DFT results

With transition-state theory on rev-vdW-DF2//r²SCAN+rVV10 (no better than guessing on published processes), we obtain for the initial uptake of tetrakis(dimethylamido)hafnium after the inhibitor butanal (100 Pa; a layer with a one-molecule gap in each cell wherever it stays) on bare Mo(110) versus amorphous HfO2 with 6.7 OH per nm² (precursor at 10 Pa) (remark: this method missed its lab check on sticking probabilities; first steps on ideal surfaces, not a film's selectivity; one patch of a glass that a learned potential made; this approach missed its lab check on selectivity; uptake on HfO2 is rough; uptake on Mo(110) may be too high) a log10 of the uptake rate on Mo(110) over that on HfO2 (150 °C) of -28.2, a log10 of the uptake rate on Mo(110) over that on HfO2 (250 °C) of -24.8 and a log10 of the uptake rate on Mo(110) over that on HfO2 (350 °C) of -22.2.